MN15-L gives trigonal Al3Cu2 (space group P-3m1, No. 164) (under biaxial strain of -1.6% in the (10-10) plane) a density of states within about 0.2 eV of the Fermi level of 0.215 states/eV per atom.
DFT-PBEsol predicts that monoclinic Sn4Cu2Ag (space group C2/m, No. 12) (same cell size and shape as NiCu2Sn4) has a density of states within about 0.2 eV of the Fermi level of 0.342 states/eV per atom.
OFR2 predicts that tetragonal AlCuCo (space group I4mm, No. 107) (under uniaxial strain of -0.75% in the [100] direction) has a density of states within about 0.2 eV of the Fermi level of 0.470 states/eV per atom and a mean Fermi velocity of 4.012 10⁵ m/s.
optB88-vdW predicts that HfFeSb (space group P63mc) has a density of states within about 0.2 eV of the Fermi level of 0.685 states/eV per atom, a spin polarisation near the Fermi level of -85.75 % and a largest spin moment on one atom of 1.051 μB.
DFT-r2SCAN gives Ti4FeAu3 (space group P4/mmm) (+0.75% biaxial strain in the (110) plane) a density of states within about 0.2 eV of the Fermi level of 1.053 states/eV per atom, an energy relative to the unstrained cell of 0.835 meV/atom and a mean in-plane stress, positive in tension of 1.382 GPa.
DFT-r2SCAN gives tetragonal PdZr2Si2 (space group P4/mbm, No. 127) a density of states within about 0.2 eV of the Fermi level of 0.376 states/eV per atom.
DFT-PBEsol gives D019 Co3W (under biaxial strain of -2.4% in the (0001) plane) a density of states within about 0.2 eV of the Fermi level of 0.843 states/eV per atom, a spin polarisation near the Fermi level of 0.31 %, a largest spin moment on one atom of 0.253 μB and a mean in-plane stress, positive in tension of -17.46 GPa.
LAK predicts that hexagonal PbCu2Zr (space group P63/mmc, No. 194) has a density of states within about 0.2 eV of the Fermi level of 0.246 states/eV per atom.
DFT-r2SCAN gives trigonal MnFe2 (space group P-3m1, No. 164) a density of states within about 0.2 eV of the Fermi level of 0.701 states/eV per atom, a mean Fermi velocity of 3.526 10⁵ m/s, a spin polarisation near the Fermi level of -60.12 % and a largest spin moment on one atom of 3.629 μB.
DFT-PBEsol predicts that RbCu2Zn2As3 (space group P-4m2) has a density of states within about 0.2 eV of the Fermi level of 0.426 states/eV per atom.
AM05 gives monoclinic Au2Ag2Pt (space group Cm, No. 8) a density of states within about 0.2 eV of the Fermi level of 0.311 states/eV per atom.
HSE06+D3(BJ) gives trigonal Ti3S4SeTe (space group P3m1, No. 156) (under an applied pressure of 8 GPa) a density of states within about 0.2 eV of the Fermi level of 0.199 states/eV per atom.
MN15-L predicts that tetragonal Fe3Ta2Zr (space group P4/mmm, No. 123) (under biaxial strain of -1.2% in the (001) plane) (remark: doubtful) has a density of states within about 0.2 eV of the Fermi level of 0.748 states/eV per atom, a spin polarisation near the Fermi level of -31.50 % and a largest spin moment on one atom of 2.295 μB.
HISS predicts that monoclinic Ni3Pt4W2 (space group C2/m, No. 12) (under uniaxial strain of +1.2% in the [100] direction) has a density of states within about 0.2 eV of the Fermi level of 0.335 states/eV per atom.
DFT (LDA) gives Re2GaC (space group P63/mmc) a density of states within about 0.2 eV of the Fermi level of 0.819 states/eV per atom.
DFT-HSE06 predicts that tetragonal Al5PdY (space group P4/mmm, No. 123) has a density of states within about 0.2 eV of the Fermi level of 0.268 states/eV per atom, a shear modulus (Hill average) of 66.26 GPa, a Young's modulus (Hill average) of 161.4 GPa, an elastic constant C11 of 203.8 GPa, an elastic constant C12 of 21.04 GPa and an elastic constant C13 of 51.66 GPa.